Simulation summary

With PET-OMAD-S (machine-learned potential), we obtain for InGaO3 in Cm (+3% strain along [010], no Poisson relaxation) an energy relative to the unstrained cell of 7.983 meV/atom and a uniaxial stress, positive in tension of 6.852 GPa.

With PBEsol, we obtain for silver tantalate in Pm-3m (-1% (001) biaxial strain) an energy relative to the unstrained cell of 4.370 meV/atom and a mean in-plane stress, positive in tension of -5.430 GPa.

With PET-OMat-S (machine-learned potential), we obtain for Na2LiNi3O6 in P-1 (-1.5% (010) biaxial strain) an energy relative to the unstrained cell of 2.823 meV/atom and a mean in-plane stress, positive in tension of -3.157 GPa.

Calculations on Mg3ZnO4 in Cmmm (uniaxial strain ∥ [010]: -1.6%) with PET-OMat-S (machine-learned potential) yield an energy relative to the unstrained cell of 1.509 meV/atom and a uniaxial stress, positive in tension of -3.132 GPa.